Simulation summary

At the r2SCAN shifted to the HSE06 gap level, tetragonal Tl3ReClF6 in P4/mbm shows a direct absorption edge (α = 1 μm⁻¹) of 4.27 eV, a computed absorption edge offset above Eg of 0.75 eV, a direct absorption edge (α = 10 μm⁻¹) of 5.71 eV, an α_dir(589 nm) of 0.00 per μm and an ideal solar conversion efficiency of a 0.5 micron thick PV cell without phonon-assisted absorption of 0.1 %.